| Compound | Functional | Remark | Activation energy (Ea) relative to the adsorbed reactant state [eV] |
|---|---|---|---|
| reaction SiN(CH3)2* → N(CH3)2* + Si* on Si-terminated IrSi(011) (axes b < a < c) | optB88-vdW//rev-vdW-DF2 | the same calculation in rev-vdW-DF2 missed its lab check | 0.25 |